DFT results

SrLu2F8 (C2/m) / HSE / formation enthalpy -4.21 eV atom⁻¹
Na2Ga2O2SSe (Pm) / HSE / computed largest gap near EF 3.485 eV / computed E_LUMO − E_HOMO 3.485 eV
LaAu4ZnAl2 (R-3m), neutral Al vacancy (VAl), 32-atom cell, from the pure elements / r²SCAN (remark: doubtful) / E_form 1.12 eV
RbAg3Se2 (P-3m1) / SG4 / formation enthalpy -0.35 eV atom⁻¹
(110) RuAsSe surface (P21/c), 8.2 Å film / LDA (remark: doubtful: it includes the strain energy of another functional's geometry) / surface energy per unit area 1.59 J m⁻²
La2PdNi3As4 (P-4m2), neutral Pd-on-Ni antisite (4-fold site), 30-atom cell, from the pure elements / r²SCAN / E_form -0.64 eV
HfAuAl (P-62m) / MACE-MPA-0 (machine-learned potential) / min. optical phonon freq. at Γ (imag. as negative) 61.44 cm^-1
(0001) TaZn3 surface (P63/mmc), 11.1 Å film / GGA-PBEsol / computed electronic band gap 0.00 eV